DFT results

formula; symmetry; case; functional; remark; transition level above the bulk valence band (+2/0, at the core) [eV]
GaAs; No. 216; interstitial Be at the Ga core of the 90° Shockley partial, Burgers vector 1/6⟨112⟩, line along ⟨110⟩, glide plane (111), core structure: glide set, with the double-period reconstruction, one defect per 16.0 Å of line; DFT (r2SCAN); "not checked against measurements; includes the potential of a charged line, which depends on the cell"; 0.63